[BEEF-vdW on rev-vdW-DF2 geometries] pristine m-WO₃(001), ordered monolayer of the phosphonic acid C8H19O3P (R-PO(OH)2 → RPO3H* + H*, R = octyl, H* on a surface anion) (remark: this kind of calculation missed its lab check; at one density or more, protons moved, so the layer isn't quite the equation's product): grafting density that minimizes the energy per molecule (candidates 1.84 and 3.69) = 1.84 molecules/nm²
[BEEF-vdW on rev-vdW-DF2 geometries] bare Pt(111) surface, ordered monolayer of the thiol C4H10S (R-SH → RS* + ½ H2, R = butyl) (remark: this kind of calculation missed its lab check): optimal packing density among 3.75, 4.28 and 5 (lowest energy per molecule) = 3.75 molecules/nm²
[r²SCAN+rVV10 on rev-vdW-DF2 geometries] bare Cu(111) surface, ordered monolayer of the thiol C8H18S (R-SH → RS* + ½ H2, R = octyl) (remark: this kind of calculation missed its lab check; without the metal adatoms that real thiolates bind): optimal packing density among 3.64, 4.55 and 5.21 (lowest energy per molecule) = 3.64 molecules/nm²
[r²SCAN+rVV10 on rev-vdW-DF2 geometries] bare α-Al2O3(0001), ordered monolayer of the amine C10H6F17N (R-NH2 → RNH2*, R = 1H,1H,2H,2H-perfluorodecyl) (remark: this kind of calculation missed its lab check): optimal packing density among 2.04, 2.56 and 3.41 (lowest energy per molecule) = 2.04 molecules/nm²
[r²SCAN+rVV10 on rev-vdW-DF2 geometries] bare anatase TiO₂(101) slab, ordered monolayer of the thiol C8H18S (R-SH → RS* + H*, R = octyl, H* on a surface anion) (remark: this kind of calculation missed its lab check; at one density or more, protons moved, so the layer isn't quite the equation's product): optimal packing density among 2.58, 3.45 and 5.17 (lowest energy per molecule) = 2.58 molecules/nm²
[optB88-vdW on rev-vdW-DF2 geometries] pristine Cu₂O(111), ordered monolayer of the sulfonic acid C4H10O3S (R-SO3H → RSO3* + H*, R = butyl, H* on a surface anion) (remark: this kind of calculation missed its lab check; a non-stoichiometric surface may be more stable; at one density or more, not every molecule is bonded to the surface; at one density or more, protons moved, so the layer isn't quite the equation's product; at one density or more, includes a rearrangement of the surface): grafting density that minimizes the energy per molecule (candidates 3.23 and 4.84) = 3.23 molecules/nm²
[r²SCAN+rVV10 on rev-vdW-DF2 geometries] α-cristobalite SiO₂(101) surface with 4.9 single silanol groups per nm², ordered monolayer of the silanetriol C8H20O3Si (O-H* + R-Si(OH)3 → O-Si(OH)2R* + H2O, R = octyl) (remark: this kind of calculation missed its lab check; the silanes aren't cross-linked): grafting density that minimizes the energy per molecule (candidates 2.45 and 4.9) = 2.45 molecules/nm²
[rev-vdW-DF2] bare Co(0001), ordered monolayer of the sulfonic acid C4H10O3S (R-SO3H → RSO3* + ½ H2, R = butyl) (remark: this kind of calculation missed its lab check): optimal packing density among 3.17, 3.81 and 4.76 (lowest energy per molecule) = 4.76 molecules/nm²
[r²SCAN+rVV10 on rev-vdW-DF2 geometries] H-terminated Si(111) (one H per surface Si atom), ordered monolayer of the alkyne C10H18 (Si-H* + R-C≡CH → Si-CH=CHR*, R = octyl) (remark: this kind of calculation missed its lab check): optimal packing density among 3.13, 3.91 and 5.21 (lowest energy per molecule) = 3.91 molecules/nm²
[rev-vdW-DF2] pristine m-HfO₂(001), ordered monolayer of the alcohol C8H18O (R-OH → RO* + H*, R = octyl, H* on a surface anion) (remark: this kind of calculation missed its lab check): grafting density that minimizes the energy per molecule (candidates 2.53 and 3.79) = 2.53 molecules/nm²
[optB88-vdW on rev-vdW-DF2 geometries] bare Mo(110) surface, ordered monolayer of the phosphonic acid C11H25O3P (R-PO(OH)2 → RPO3H* + ½ H2, R = undecyl) (remark: this kind of calculation missed its lab check): optimal packing density among 3.58, 4.09 and 4.77 (lowest energy per molecule) = 4.77 molecules/nm²
[optB88-vdW on rev-vdW-DF2 geometries] bare W(110), ordered monolayer of the carboxylic acid C13H10O2 (R-COOH → RCOO* + ½ H2, R = biphenyl-4-yl) (remark: this kind of calculation missed its lab check; at one density or more, a carboxylate has bent over, and binds through its carbon too): optimal packing density among 3.54, 4.04 and 4.72 (lowest energy per molecule) = 4.72 molecules/nm²